According to HSE06 hybrid DFT, FeC₆N₆H₄ [P2₁/c] has a theoretical band gap of 6.16 eV.
At the HSE06 hybrid DFT level, C10H17NO5S [P-1] shows a theoretical band gap of 6.27 eV.
According to r2SCAN+rVV10, Ho1 S2 Tl1 [R3̄m] (remark: 4f levels left out) has a theoretical band gap of 1.66 eV.
At the HSE06 hybrid DFT level, As2Se3 [R-3m] shows a theoretical band gap of 0.81 eV. Experiment gives As2Se3 (amorphous) an optical gap of 1.8 eV (300 K, optical absorption).